Computed values

rhombohedral I6 K2 Rb1 Y1 (R-3); GGA-PBEsol; directional harmonic mean hole mass ⟨1/m<sub>h</sub>*⟩⁻¹: 0.886 mₑ; Hill shear modulus: 3.53 GPa; modulus of elasticity (Hill average): 9.50 GPa; c<sub>11</sub>: 16.45 GPa; c<sub>12</sub>: 9.32 GPa; c<sub>13</sub>: 7.86 GPa
TiPd2In (P4/mmm); TM; computed band gap E<sub>g</sub>: 0.00 eV
tetragonal N3 Ti2 Y1 (I4/mmm), 3 GPa; SevenNet-0 (machine-learned potential); V/N: 11.2 Å3/atom
InZr3 (I4/mmm); HSE (remark: without LO-TO splitting); highest Γ-point phonon frequency: 211 cm^-1
monoclinic Al1 In1 Se2 (C2/c); PET-MAD-S 1.6 (machine-learned potential); Hill shear modulus: 8.56 GPa; modulus of elasticity (Hill average): 22.61 GPa; Poisson's ratio (Hill): 0.321; longitudinal sound speed in the polycrystalline material: 2.661 km s⁻¹; v<sub>t</sub> (polycrystal): 1.367 km s⁻¹; Debye temperature derived from elastic moduli: 151.6 K
NiAu2 (I4/mmm); GGA-PBEsol (remark: without LO-TO splitting); highest Γ-point phonon frequency: 219 cm^-1
triclinic Cl4 I2 In1 Na3 (P-1); GGA-PBEsol; Hill shear modulus: 7.30 GPa; modulus of elasticity (Hill average): 19.42 GPa; highest phonon frequency at q = 0 for the cell used in the calculation: 231.1 cm^-1; excess enthalpy over a mechanical mixture of R-3 Na<sub>3</sub>InCl<sub>6</sub> and R-3 Na<sub>3</sub>InI<sub>6</sub>: 14.97 meV atom⁻¹; Poisson's ratio (Hill): 0.330; longitudinal sound speed in the polycrystalline material: 2.947 km s⁻¹
cubic Cs1 H6 Ir1 K1 Rb1 (F-43m); GGA-PBEsol; softest optical mode frequency at q = 0 (negative if unstable): 78.64 cm^-1; mean high-frequency relative permittivity: 3.639; static refractive index n(0) averaged over directions: 1.907; Δn (n<sub>e</sub> − n<sub>o</sub>): 0.000
cubic Ag1 Cu1 Mg1 Zr1 (F-43m); GGA-PBEsol; E<sub>f</sub>: -0.15 eV/atom
tetragonal Ir2 V1 Zn1 (P4/mmm), 2 GPa; HSE; density of electronic states g(E) within roughly 0.2 eV on either side of the Fermi level: 0.483 states/eV per atom; mean Fermi speed: 6.132 10⁵ m/s
orthorhombic Al3 In1 N4 (Amm2), (001)-plane biaxial strain: +1.5%; r²SCAN; E<sub>strain</sub>: 3.780 meV atom⁻¹; average in-plane stress (σ<sub>xx</sub> + σ<sub>yy</sub>)/2 (tensile > 0): 3.528 GPa
RuPtO4 (Cmmm); GGA-PBEsol; density of electronic states g(E) within roughly 0.2 eV on either side of the Fermi level: 0.631 states/eV per atom; Hill shear modulus: 86.32 GPa; modulus of elasticity (Hill average): 233.8 GPa; Poisson's ratio (Hill): 0.354; longitudinal sound speed in the polycrystalline material: 6.362 km s⁻¹; v<sub>t</sub> (polycrystal): 3.024 km s⁻¹